compound	space group	method	remark	formation energy [eV per atom]
Cu4Pd4Pt	I4/mmm, #139	r2SCAN+SOC	doubtful: it includes the strain energy of another functional's geometry	-0.09
MoO8WZr	P3m1, #156	DFT-LDA	doubtful: it includes the strain energy of another functional's geometry	-2.66
Al8MoPt4TaTi2	Fmm2, #42	AM05	doubtful: it includes the strain energy of another functional's geometry	-0.46
Se8SnV2Zr	C2, #5	HSE06+D3(BJ)	doubtful: it includes the strain energy of another functional's geometry	-0.84
Nb2Ta2Ti	C2/m, #12	SG4	doubtful: it includes the strain energy of another functional's geometry	0.02
In3GaAs4	P3m1	r2SCAN+D4	-	-0.36
Cu2MnPt	I4/mmm, #139	PET-OMat-S (machine-learned potential)	-	-0.19
Cl4Mg4SeTe	C2/m, #12	r2SCAN+D4	doubtful: it includes the strain energy of another functional's geometry	-1.75
Mo2Pd2TiV	Imma, #74	DFT-LDA	doubtful: it includes the strain energy of another functional's geometry	-0.28
Ca2IrPtSn4	Amm2	BLYP	-	-0.57
Cd4MgS3Se2	R3m, #160	GGA-PBEsol	-	-0.76
CoFe12Ni3	Pm-3m, #221	HSE	doubtful: it includes the strain energy of another functional's geometry	-0.13